DFT results

When Al4 Mn1 Ni3 (P4/mmm, tetragonal) is calculated with DFT (r2SCAN) (remark: doubtful: it includes the strain energy of another functional's geometry), the formation energy is -0.59 eV/atom.
When a two-dimensional (2D) nanosheet of B1 Sb1 (bilayer, 180° twist, Sb above a hollow site) is calculated with LDA+SOC, the work function is 4.89 eV.
We ran optB88-vdW on B4 Fe2 Mn1 Ni1 (Pm, monoclinic) (superlattice period 1 + 1) and found that its magnetic moment is 0.40 μB/atom.
We ran hybrid DFT (HSE06) on a sheet of MoSTe (two layers, parallel, S over Te) (remark: doubtful) and found that its ionization potential is 3.44 eV.